Simulation summary

compound & symmetry & functional & remark & photon energy hν at the 1 per micron onset of direct absorption [eV] & computed excess of the optical onset over the energy gap [eV] & photon energy hν at the 10 per micron onset of direct absorption [eV] & optical absorption coefficient for vertical transitions at a wavelength of 589 nm [per μm] & ideal PCE at 0.5 μm absorber thickness (direct transitions only) [%] \\
\hline
RbCdAuSe2 & Cmme & r²SCAN+rVV10 shifted to the HSE06 gap & - & 3.08 & 0.52 & 3.44 & 0.00 & 3.5 \\
triclinic C$_{18}$H$_{34}$N$_4$NiO$_{14}$ & P-1 & r²SCAN+rVV10 shifted to the HSE06 gap & - & 4.53 & 0.35 & 4.58 & 0.00 & 0.0 \\
monoclinic Eu$_3$(BO$_3$)$_2$F$_3$ & C2/c & r²SCAN shifted to the HSE06 gap & - & 2.90 & 0.02 & 2.90 & 0.00 & 5.8 \\
Rb2ZnNp3O12 & C2/m & r²SCAN shifted to the HSE06 gap & - & 2.90 & 0.00 & 4.23 & 0.00 & 1.7 \\
MgSiO$_3$ post-perovskite & Cmcm & r²SCAN shifted to the HSE06 gap & - & 7.06 & 0.03 & 8.23 & 0.00 & 0.0 \\
xanthiosite (Ni3(AsO4)2) & P21/c & r²SCAN+U shifted to the HSE06 gap & - & 4.95 & 0.63 & 5.31 & 0.00 & 0.0 \\
CsCaIBr2 & I4/mcm & r²SCAN+rVV10 shifted to the HSE06 gap & - & 5.71 & 0.13 & 5.93 & 0.00 & 0.0 \\
BiTaF8 & P21/m & r²SCAN+rVV10 shifted to the HSE06 gap & - & 6.29 & 0.07 & 6.65 & 0.00 & 0.0 \\
sarcopside-type Ni$_3$(PO$_4$)$_2$ & - & r²SCAN+U shifted to the HSE06 gap & - & 5.38 & 0.23 & 5.64 & 0.00 & 0.0 \\
monoclinic Y$_2$SiO$_5$ & P2$_1$/c & r²SCAN shifted to the HSE06 gap & - & 6.78 & 0.26 & 7.22 & 0.00 & 0.0 \\
triclinic C$_{36}$H$_{20}$N$_{10}$O$_{10}$Pb$_2$ & P-1 & r²SCAN+rVV10 shifted to the HSE06 gap & - & 3.72 & 0.09 & 4.24 & 0.00 & 0.4 \\
monoclinic C$_4$H$_5$ClN$_2$O$_4$ & P2$_1$/c & r²SCAN+rVV10 shifted to the HSE06 gap & - & 4.76 & 0.08 & 4.91 & 0.00 & 0.0 \\
K3(SeO4)F & I4/mcm & r²SCAN shifted to the HSE06 gap & - & 6.66 & 0.45 & 7.52 & 0.00 & 0.0 \\
orthorhombic K$_2$LiCdBr$_5$ & Cmc2$_1$ & r²SCAN+rVV10 shifted to the HSE06 gap & - & 4.37 & 0.17 & 5.05 & 0.00 & 0.0 \\
hexagonal BaO & P6$_3$/mmc & r²SCAN shifted to the HSE06 gap & - & 3.74 & 0.07 & 4.63 & 0.00 & 0.4 \\
Cs4I3Br & Cmmm & r²SCAN+rVV10 shifted to the HSE06 gap & - & 5.02 & 0.05 & 5.47 & 0.00 & 0.0 \\
monoclinic Li$_3$Mn$_4$O$_8$ & C2/m & r²SCAN+U shifted to the HSE06 gap & - & 3.05 & 0.41 & 4.47 & 0.00 & 3.5 \\
monoclinic ZnHCl & P2$_1$/c & r²SCAN+rVV10 shifted to the HSE06 gap & - & 5.25 & 0.12 & 5.79 & 0.00 & 0.0 \\
monoclinic SrV$_2$O$_6$ & C2/m & r²SCAN shifted to the HSE06 gap & - & 4.63 & 0.06 & 4.67 & 0.00 & 0.0 \\
CeNa2F6 & P321 & r²SCAN shifted to the HSE06 gap & - & 4.50 & 0.05 & 4.56 & 0.00 & 0.0 \\
orthorhombic CuGeO3 & Pmma & r²SCAN+rVV10 shifted to the HSE06 gap & - & 3.91 & 0.03 & 3.94 & 0.00 & 0.1 \\
triclinic PuP$_4$O$_{12}$ & P-1 & r²SCAN shifted to the HSE06 gap & - & 3.42 & 0.09 & 4.91 & 0.00 & 1.6 \\
monoclinic Pb$_3$(IO$_3$)$_2$Cl$_4$ & C2/c & r²SCAN shifted to the HSE06 gap & - & 4.50 & 0.12 & 4.68 & 0.00 & 0.0 \\
monoclinic Rb$_2$SmAcSe$_4$ & P2/m & r²SCAN+rVV10 shifted to the HSE06 gap & 4f levels left out & 3.22 & 0.30 & 3.47 & 0.00 & 2.6 \\